Ca3UO6 (space group R-3), Sc substituting for Ca, 1 in 12 by LDA+U -> net spin moment of the cell 1 μB, largest spin moment on one atom 0.804 μB
CsCuBr3 (space group I4/mmm), neutral Br vacancy (site 1 of 2), 30-atom cell by r²SCAN (remark: doubtful) -> net spin moment of the cell 1.02 μB